First-principles data

With PBEsol, we obtain for Mg2Cd2TeS3 [Cm] an effective mass of electrons of 0.17 m₀.

Calculations on Y2Fe4SiGe3 [Amm2] with PBEsol yield a Poisson's ratio (Voigt–Reuss–Hill average) of 0.313, a polycrystalline longitudinal elastic wave velocity v_l of 5.677 km/s, a transverse sound velocity v_t of the polycrystalline aggregate of 2.963 km/s and a θ_D^el of 398.3 K.

With vdW-DF3-opt1, we obtain for B2Al4AsSb5 [P3m1] (sheared by +6.75% between the [0001] and [1-100] axes) (remark: without LO-TO splitting) a highest optical phonon frequency at Γ of 532 cm⁻¹.

Calculations on Cd3PbSe4 [Cm] with HSE06 yield a calculated direct band gap of 2.176 eV.